DFT results

At the HSE06 level, YInSe₂ (space group R3m) shows a unit-cell parameter a of 4.121 Å, a cell parameter along the c axis of 23.57 Å, a volumetric mass density of 5.196 g cm⁻³, a mean NN distance of 2.967 Å and a smallest interatomic separation of 2.862 Å. According to r2SCAN, the point defect Zn(Cu) in YbCuSb (space group P6₃/mmc) (1 in every 8 substituted) has a unit-cell parameter a of 4.432 Å, a cell parameter along the c axis of 7.909 Å, a ⟨d⟩ from the doped site to its 3 NNs of 2.604 Å and a relative change in volume per atom of 0.577 %. At the r2SCAN level, the point defect Rh(Si) in tantalum disilicide (TaSi₂) (space group P3₁12) (1 in every 18 substituted) shows a unit-cell parameter a of 4.780 Å, a cell parameter along the c axis of 6.609 Å, a ⟨d⟩ from the doped site to its 14 NNs of 2.835 Å and a relative change in volume per atom of 0.934 %. According to r2SCAN, Pd substituting for Nb in L12 NbRu3 (space group Pm-3m) (1 in 8) has a unit-cell parameter a of 3.865 Å, a ⟨d⟩ from the doped site to its 12 NNs of 2.697 Å and a relative change in volume per atom of -0.492 %. According to r2SCAN, the point defect Zr(Hf) in HfNb₃O₆ (space group R-3) (1 in every 4 substituted) has a unit-cell parameter a of 8.159 Å, a cell parameter along the c axis of 14.55 Å, a ⟨d⟩ from the doped site to its 6 NNs of 2.107 Å and a relative change in volume per atom of 0.178 %. At the r2SCAN level, the point defect Ti(In) (11-fold site) in Pd₂In₃ (space group P-3m1) (11.1% Ti-doped) shows a unit-cell parameter a of 4.549 Å, a cell parameter along the c axis of 5.507 Å, a ⟨d⟩ from the doped site to its 11 NNs of 2.950 Å and a relative change in volume per atom of -1.186 %. According to r2SCAN, the point defect Cl(F) (site 3 of 5) in SrTaF₇ (space group P2₁/m) (1 in every 28 substituted) has a unit-cell parameter a of 4.931 Å, a b lattice parameter of 7.265 Å, a cell parameter along the c axis of 6.795 Å, a mean dopant–nearest-neighbour distance of 2.389 Å and a relative change in volume per atom of 3.171 %. At the HSE06 level, the point defect Pd(Si) (site 1 of 2) in keatite (silicon(IV) oxide) (1 in every 12 substituted) shows a unit-cell parameter a of 7.386 Å, a cell parameter along the c axis of 9.122 Å, a ⟨d⟩ from the doped site to its 4 NNs of 1.901 Å and a relative change in volume per atom of -3.018 %. At the r2SCAN level, the point defect Re(Mn) in Ti₂MnPd₉ (space group P4/mmm) (1 in every 4 substituted) shows a unit-cell parameter a of 3.896 Å, a cell parameter along the c axis of 11.69 Å, a ⟨d⟩ from the doped site to its 12 NNs of 2.733 Å and a relative change in volume per atom of -0.170 %. At the r2SCAN+D3(BJ) level, the point defect Re(Nb) in 2H-niobium(IV) sulfide (25% Re-doped) shows a unit-cell parameter a of 3.312 Å, a cell parameter along the c axis of 11.71 Å, a ⟨d⟩ from the doped site to its 6 NNs of 2.397 Å and a relative change in volume per atom of -2.957 %. At the PBEsol level, Ba2CaMnO6 (space group Fm-3m) shows a unit-cell parameter a of 8.135 Å. At the r2SCAN level, Sb substituting for Si (site 12 of 14) in GeSi7 (space group R3m) (1 in 42) shows a unit-cell parameter a of 3.881 Å, a cell parameter along the c axis of 75.97 Å, a ⟨d⟩ from the doped site to its 4 NNs of 2.590 Å and a relative change in volume per atom of 1.042 %. According to r2SCAN, the point defect Pd(Rh) (site 3 of 3) in WMo₄Rh₅ (space group P4/mmm) (20% Pd-doped) has a unit-cell parameter a of 2.722 Å, a cell parameter along the c axis of 19.74 Å, a ⟨d⟩ from the doped site to its 12 NNs of 2.788 Å and a relative change in volume per atom of 0.748 %. According to PBEsol, Fe₃ZnSb₈ (space group P2/m) has a unit-cell parameter a of 5.778 Å, a b lattice parameter of 3.283 Å and a cell parameter along the c axis of 13.05 Å. At the r2SCAN level, the point defect In(Cd) in CdZnSeTe (space group Pmm2) (25% In-doped) shows a unit-cell parameter a of 4.288 Å, a b lattice parameter of 4.393 Å, a cell parameter along the c axis of 6.210 Å, a ⟨d⟩ from the doped site to its 4 NNs of 2.813 Å and a relative change in volume per atom of 2.075 %. At the r2SCAN level, Lu substituting for Ti in AlB2-type TiB2 (space group P6/mmm) (1 in 8) shows a unit-cell parameter a of 3.051 Å, a cell parameter along the c axis of 3.293 Å, a ⟨d⟩ from the doped site to its 12 NNs of 2.455 Å and a relative change in volume per atom of 3.626 %.